formula	space group	functional	avg. 1NN shell distance (Ca site) [angstrom]
Ca4 Cl1 F1 N4	C2	r²SCAN	2.563